According to OFR2, SnSc4Te7 (P-3m1, trigonal) (remark: doubtful: it includes the strain energy of another functional's geometry) has a heat of formation of -1.10 eV atom⁻¹.
At the DFT-r2SCAN level, Ag2ZnSiS2Se2 (Fmm2, orthorhombic) shows a density of 4.921 g cm⁻³, a nearest-neighbor distance averaged over all atoms of 2.311 Å, a cell length a of 7.535 Å, a lattice constant b of 7.776 Å, a c of 12.24 Å and an avg. NN distance at the Si site (4 neighbors) of 2.219 Å.
According to PET-OMat-S (machine-learned potential), Sc2RuPd (P4/mmm) has a cell volume per atom of 17.3 Å3/atom.
At the DFT-r2SCAN level, ordered Si0.125Ge0.875 (P-4m2, tetragonal) (-3% uniaxial strain parallel to [110]) shows a cell volume per atom of 22.1 Å3/atom.
At the DFT-HSE06 level, MgCu2In2S5 (Cm, monoclinic) (+4.5% (010) biaxial strain) shows a cell volume per atom of 23.1 Å3/atom.
At the rVV10 level, KZnCl3 (Cmc21, orthorhombic) shows a heat of formation of -1.63 eV atom⁻¹.
According to DFT-PBEsol, ordered In0.25Ga0.75P (P3m1, trigonal) (-2.4% (10-10) biaxial strain) has a softest optical mode frequency at q = 0 (negative if unstable) of 45.47 cm⁻¹.
At the optB88-vdW level, CoNiCd2 (P4/mmm, tetragonal) (remark: without LO-TO splitting) shows a highest-frequency Γ mode without LO–TO splitting of 216 cm⁻¹.
According to PBEsol+D3(BJ), Ba2AlGeP (P21/m, monoclinic) (remark: doubtful: it includes the strain energy of another functional's geometry) has a heat of formation of -0.74 eV atom⁻¹.
At the r2SCAN+SOC level, W5Mo (Cmmm, orthorhombic) shows a mean density of states in a window of roughly ±0.4 eV centred on EF of 0.431 states/eV per atom.
At the r2SCAN+SOC level, LiTaF6 (Fm-3m, cubic) shows a heat of formation of -3.48 eV atom⁻¹.
At the DFT-r2SCAN level, CsKAuBi (Ama2, orthorhombic) (remark: doubtful) shows an average high-frequency dielectric constant of 7.456 and an isotropically averaged refractive index n(λ → ∞) of 2.731.
At the DFT-r2SCAN level, MoPdGeSi (Pmn21) shows a softest optical mode frequency at q = 0 (negative if unstable) of 106.8 cm⁻¹.
At the DFT-r2SCAN level, Ca2BiSb2 (Immm, orthorhombic) shows a heat of formation of -0.82 eV atom⁻¹.
At the r2SCAN+rVV10 level, Hf3Ru2Pt (P4/mmm, tetragonal) shows a cell volume per atom of 17.1 Å3/atom.
At the GW (G₀W₀@r2SCAN) level, Sn5CdS6 (C2/m, monoclinic) shows a computed VBM–CBM gap of 0.43 eV.